When a neutral Si_i center in ordered Ge0.5Si4.5C2 (Cm, No. 8) (42-atom cell) is calculated with r2SCAN, the D(E) averaged from about 0.4 eV below to about 0.4 eV above EF is 0.111 states/eV per atom.
We ran LDA on Cl substituting for S (next to 3 Nb) in NbWS4 (P-6m2) (25% Cl) (remark: doubtful: the average over energy may be far from the value at the Fermi level itself, and can even change the other way) and found that its D(E) averaged from about 0.4 eV below to about 0.4 eV above EF is 0.026 states/eV per atom.
When a Pt_Pd center in Ge2Pd2Sr (I4/mmm, No. 139) (1 in 10) is calculated with vdW-DF-cx, the D(E) averaged from about 0.4 eV below to about 0.4 eV above EF is 0.533 states/eV per atom.
When B substituting for N in Hf2Nb2C2PN (I4/mmm) (1 in 4) is calculated with PBE, the D(E) averaged from about 0.4 eV below to about 0.4 eV above EF is 0.362 states/eV per atom.
When a neutral V_Mg center in AlMg3Pt2 (Fd-3m, No. 227) (24-atom cell) is calculated with PBE, the D(E) averaged from about 0.4 eV below to about 0.4 eV above EF is 0.375 states/eV per atom.
When S substituting for N (next to 4 Mo and 2 W) in WMoN2 (Pmm2) (25% S) is calculated with PBE, the D(E) averaged from about 0.4 eV below to about 0.4 eV above EF is 0.548 states/eV per atom.
When a Ge_Sb center in half-Heusler AgMgSb (1 in 8) is calculated with PBEsol, the D(E) averaged from about 0.4 eV below to about 0.4 eV above EF is 0.159 states/eV per atom.
When ordered LaPd2Ga1.5Al1.5 (P6/mmm, No. 191) is calculated with PBE, the D(E) averaged from about 0.4 eV below to about 0.4 eV above EF is 0.422 states/eV per atom.